Calculated properties

D019 Fe3Ga in P6_3/mmc by GGA-PBEsol => lattice constant a 5.093 Å, lattice constant c 4.110 Å, density 8.533 g/cm³, mean distance to the nearest neighbour 2.469 Å, shortest distance between two atoms 2.443 Å
ordered Ba0.5Sr1.5Cu in C2/m, gold dopant on a copper site (site 2 of 2), 1 out of 12 by r2SCAN meta-GGA => density of states within about 0.4 eV of the Fermi level 0.854 states/eV per atom
CuHfZr2 in P4/mmm, neutral native zirconium interstitial, 32-atom supercell, elemental reference states by SevenNet-l3i5 (machine-learned potential) => formation energy 3.08 eV
Ca3Cu2P4Zn2 in P-3m1, neutral zinc-on-calcium antisite (next to 6 Cu and 6 P), simulation box of 33 atoms by r2SCAN meta-GGA => mean outward shift of the defect site's first shell of neighbours -0.046 Å, largest shift of a host atom 0.142 Å
Sc3Ag2Ga4 in C2/m, (001) surface, 7.3 Å film by GGA-PBEsol => calculated band gap 0.00 eV
vanadium(III) oxyfluoride in P4_12_12, (001) surface plane, thickness t = 7.6 Å by WC => magnetic moment 0.67 μB/atom
ordered PbZnSe1.6Te0.4 in P1, sulfur dopant on a selenium site (site 8 of 8), 1 out of 16 by HSE06 hybrid DFT => calculated widest gap near the Fermi level 1.341 eV, calculated gap between filled and empty levels 1.341 eV
La2MgRh4Si3 in P-4m2, neutral rhodium-on-silicon antisite (5-fold site), 30-atom supercell, elemental reference states by vdW-DF (remark: doubtful: it includes the strain energy of another functional's geometry) => formation energy 1.66 eV
CoCu in R-3m, (11-20) surface plane, thickness t = 7.4 Å by r2SCAN meta-GGA => surface energy 2.21 J/m2
P3SeTe4Y8 in R-3m, lutetium dopant on an yttrium site (next to 3 P and 3 Te), 1 out of 16 by r2SCAN meta-GGA => density of states within about 0.4 eV of the Fermi level 0.357 states/eV per atom
TaW4 in I4/m, (100) surface plane, thickness t = 10.7 Å by HSE06 hybrid DFT => work function 4.39 eV
ferric vanadate in Imma by r2SCAN meta-GGA => lattice constant a 6.000 Å, lattice constant b 6.121 Å, lattice constant c 6.743 Å
Mn3Sn2 in R-3m, (10-11) surface, 17.8 Å film by GGA-PBEsol (remark: not the ground state; doubtful) => work function 4.59 eV
AuBiO6Sr2 in C2/m, neutral native bismuth interstitial, simulation box of 50 atoms by AM05 => net spin moment of the cell 0.992 μB, largest spin moment on one atom 0.130 μB
Al2Ir in P-62m by GGA-PBEsol => formation energy -0.75 eV/atom
Al9NbTi2 in Immm, neutral aluminum vacancy defect (site 3 of 4), 36-atom supercell, elemental reference states by HSE06 hybrid DFT (remark: doubtful: it includes the strain energy of another functional's geometry) => formation energy 2.89 eV
scandium oxychloride in Pmmn, isolated sheet, number of layers: 2 by HSE06+D3 => mean distance to the nearest neighbour 2.219 Å, height between the outermost atoms 13.91 Å, mean spacing of the layers 8.394 Å
Cu2Pt9W in P4/mmm by r2SCAN meta-GGA => density of states within about 0.4 eV of the Fermi level 0.860 states/eV per atom
ordered Ta0.5Nb0.5MoP2 in P3m1 by MACE-MPA-0 (machine-learned potential) => shear modulus (Hill average) 129.3 GPa, Young's modulus (Hill average) 323.8 GPa, elastic constant C11 349.1 GPa, elastic constant C12 135.0 GPa, elastic constant C13 144.4 GPa, elastic constant C33 424.7 GPa
Al7P6As in R3m, neutral Al vacancy (site 6 of 7), 56-atom cell, from the pure elements by r²SCAN+rVV10 (remark: doubtful: it includes the strain energy of another functional's geometry) => formation energy 5.34 eV
MoN6Nb2Zr3 in P-6m2, vanadium dopant on a niobium site, 1 out of 8 by r2SCAN meta-GGA => lattice constant a 3.034 Å, lattice constant c 16.70 Å, mean distance from the doped site to its 6 nearest neighbours 2.169 Å, change in volume per atom -0.712 %
Ir2NiO6 in P4_2/mnm by r2SCAN meta-GGA => calculated band gap 0.00 eV
MoN3Zr2 in P2_1/m by MACE-MPA-0 (machine-learned potential) => shear modulus (Hill average) 104.1 GPa, Young's modulus (Hill average) 275.7 GPa, highest zone-centre vibration of the computed cell 526.0 cm⁻¹, Poisson's ratio (Hill average) 0.324, longitudinal speed of sound in a polycrystal 7.260 km/s, transverse speed of sound in a polycrystal 3.708 km/s
CaPPt in P-6m2, (11-20) surface plane, thickness t = 16.1 Å by HSE06 hybrid DFT => calculated band gap 0.00 eV
HfIn6Zr5 in Immm by HISS => density of states within about 0.4 eV of the Fermi level 0.466 states/eV per atom
InN3Sc4 in P6_3/mmc, zirconium dopant on a scandium site (3-fold site), 1 out of 24 by r2SCAN meta-GGA => lattice constant a 3.229 Å, lattice constant c 25.15 Å, mean distance from the doped site to its 3 nearest neighbours 2.181 Å, change in volume per atom 0.140 %
AgAu2Cu2Pd2 in C2/m, (001) surface plane, thickness t = 11.8 Å by HSEsol => calculated band gap 0.00 eV
Br4Cl2PdRb2 in I4/mmm by TASK (remark: doubtful) => hole mass (harmonic mean over directions) 1.312 m_e
CaSb2O4 in C2/m, sheet, 1 layer by rVV10 => electron affinity 2.34 eV
Rb2ScAgF6 in R-3 by GGA-PBEsol => formation energy -2.93 eV/atom
HgLi2SnTe4 in I-42m by PBEsol+D3 => calculated widest gap near the Fermi level 0.503 eV, calculated gap between filled and empty levels 0.503 eV
AgCo4Ta in F-43m, neutral silver-on-tantalum antisite, 24-atom supercell, elemental reference states by optB86b-vdW (remark: doubtful: it includes the strain energy of another functional's geometry) => formation energy 2.35 eV